Simulation summary

formula  space group  system  theory  result
PbGeTeO6  P312  (11-20) facet, 7.7 Å thick  DFT-HSE06  surface energy 0.94 J/m²
SnSeO5  C2/c  -  DFT-r2SCAN  median energy of the optical transitions 9.384 eV